Calculated properties

formula; space group; system; method; result
Heusler ScPd2Ga; -; Pb_Ga defect, 25% Pb substitution; r²SCAN+rVV10+SOC; density of states within about 0.4 eV of the Fermi energy 0.473 states/eV per atom
alpha′-Ag3In; Pm-3m; (111) surface, 9.6 Å film; rSCAN; work function Φ 4.53 eV
Ti2Pt2In; P4/mbm; -; vdW-DF-C09; density of states within about 0.2 eV of the Fermi energy 0.678 states/eV per atom
ordered In0.25Al0.75P; R3m, No. 160; V_P (q = 0) defect (site 1 of 4), 32-atom supercell; DFT (r2SCAN); "calculated widest band gap in the vicinity of the Fermi level 0.769 eV; calculated electronic gap between occupied and empty levels 0.000 eV"